Simulation summary

gadolinium-doped ZrO2 in the polar Pca2_1 phase, Gd on 12.5% of cation sites with compensating V_O on 3.12% of O sites, (001) film at +2% biaxial strain, one quasi-random Zr28Gd4O62 cell, single domain, axis 1 the long one and 3 along the polarization as counted from fluorite by DFT-PBEsol (remark: not checked against measurements; a more distorted form of the stress-free polar phase is lower) -> piezoelectric constant d33,f of a clamped film (along its normal) -5.49 pm/V
scandium-doped ZrO2 in the polar Pca2_1 phase, Sc on 12.5% of cation sites with compensating V_O on 3.12% of O sites, (001) film at -2% biaxial strain, one quasi-random Zr28Sc4O62 cell, single domain, axis 1 the long one and 3 along the polarization as counted from fluorite by DFT-r2SCAN (remark: not checked against measurements; the polar phase is strongly distorted) -> piezoelectric constant d33,f of a clamped film (along its normal) 3.91 pm/V
barium-doped HfO2 in the polar Pca2_1 phase, Ba on 6.25% of cation sites with compensating V_O on 3.12% of O sites, (111) film at +2% biaxial strain, one quasi-random Hf30Ba2O62 cell, single domain, axis 1 the long one and 3 along the polarization as counted from fluorite by DFT (LDA) (remark: not checked against measurements; functionals disagree widely) -> piezoelectric constant d33,f of a clamped film (along its normal) 0.96 pm/V
wurtzite ZnO doped with 8.33% Cd on the cation sites, (0001) film at -2% biaxial strain, one quasi-random Zn44Cd4O48 cell, single domain by DFT (LDA) (remark: the same calculation in r2SCAN+rVV10 missed its lab check) -> piezoelectric constant d33,f of a clamped film (along its normal) 4.22 pm/V